monoclinic Ni$_2$Y$_2$O$_5$ in #11 was studied in r2SCAN+U, where its ΔE$_f$ equals -2.68 eV per atom.
Within r²SCAN, monoclinic W$_3$Zr$_2$B$_3$ in #11 is found to have a ΔE$_f$ of -0.53 eV per atom.
orthorhombic AlC$_3$N$_5$ in #59 was studied in r2SCAN+rVV10, where its ΔE$_f$ equals -0.26 eV per atom.
triclinic TaInTl$_2$S$_5$ in #2 was studied in r²SCAN, where its ΔE$_f$ equals -0.79 eV per atom.
Sr2NiGa5Si in Pma2 was studied in r²SCAN, where its ΔE$_f$ equals -0.50 eV per atom.
orthorhombic BiLi$_5$O in #67 was studied in r²SCAN, where its ΔE$_f$ equals -1.12 eV per atom.
Within HSE06, monoclinic NiY$_2$SiO$_6$ in #4 is found to have a ΔE$_f$ of -3.04 eV per atom.
Within r²SCAN, hexagonal Sc$_9$B in #187 is found to have a ΔE$_f$ of -0.13 eV per atom.
monoclinic GaCuO in #11 was studied in r²SCAN, where its ΔE$_f$ equals -1.14 eV per atom.
monoclinic TaOI$_2$Br in #12 was studied in r2SCAN+rVV10, where its ΔE$_f$ equals -1.39 eV per atom.
trigonal ordered In$_{0.4}$Ga$_{0.6}$N in #156 was studied in r²SCAN, where its ΔE$_f$ equals -0.35 eV per atom.
Within r2SCAN+rVV10, Zn2MnWS6 in Pc is found to have a ΔE$_f$ of -0.81 eV per atom.
rhombohedral NiSb$_2$S$_4$ in #166 was studied in r2SCAN+rVV10, where its ΔE$_f$ equals -0.28 eV per atom.
rhombohedral AlLaO$_3$ was studied in HSE06, where its ΔE$_f$ equals -3.44 eV per atom. In the lab, AlLaO3 (R-3c) shows a formation enthalpy of -1801.6 kJ/mol (perovskite, 298 K).
Within r²SCAN, monoclinic TiRhInO$_5$ in #14 is found to have a ΔE$_f$ of -2.02 eV per atom.
monoclinic VN$_2$O$_7$ in #12 was studied in r2SCAN+U+rVV10, where its ΔE$_f$ equals -0.96 eV per atom.
Within r2SCAN+rVV10, orthorhombic VRhS$_3$ in #33 is found to have a ΔE$_f$ of -0.88 eV per atom.
rhombohedral MnW$_{13}$Ti$_2$ in #166 was studied in r²SCAN, where its ΔE$_f$ equals -0.01 eV per atom.
Within r²SCAN, cubic Ga$_3$Pt$_2$Si in #224 is found to have a ΔE$_f$ of -0.59 eV per atom.
O1-NiO2 in P-3m1 was studied in r²SCAN, where its ΔE$_f$ equals -0.88 eV per atom.
monoclinic ordered Ba$_{0.5}$Ca$_{0.5}$SnSb$_2$ in #11 was studied in r²SCAN, where its ΔE$_f$ equals -0.58 eV per atom.
VCrCo2Si2 in P-62m was studied in r²SCAN, where its ΔE$_f$ equals -0.41 eV per atom.
Within r²SCAN, monoclinic FeMnHoGeC in #12 is found to have a ΔE$_f$ of -0.41 eV per atom.
Within r²SCAN, tetragonal MoTa$_2$C$_2$ in #129 is found to have a ΔE$_f$ of -0.56 eV per atom.
tetragonal Zn$_2$PdNb in #129 was studied in r²SCAN, where its ΔE$_f$ equals -0.27 eV per atom.
monoclinic ZrNiF$_7$ in #4 was studied in r2SCAN+U+rVV10, where its ΔE$_f$ equals -3.03 eV per atom.
Within r²SCAN, orthorhombic Ti$_3$HfN in #31 is found to have a ΔE$_f$ of -0.84 eV per atom.
MoPO4 in Imma, #74 was studied in r2SCAN+U, where its ΔE$_f$ equals -2.32 eV per atom.
Within r²SCAN, monoclinic MgB$_2$O$_4$ in #15 is found to have a ΔE$_f$ of -2.74 eV per atom.
orthorhombic InTiSrSi$_2$ in #36 was studied in r²SCAN, where its ΔE$_f$ equals -0.38 eV per atom.
Within r²SCAN, orthorhombic ordered Cs$_{0.25}$K$_{0.5}$Li$_{0.25}$Ge$_{0.5}$Si$_{0.5}$ in #63 is found to have a ΔE$_f$ of -0.25 eV per atom.
Within HSE06, triclinic V$_2$RuO$_5$ in #2 is found to have a ΔE$_f$ of -2.14 eV per atom.